When the (110) Fe4IrAl5 surface [P4/mmm] (8.2 Å thick) is calculated with hybrid DFT (HSE06), the computed energy gap is 0.00 eV.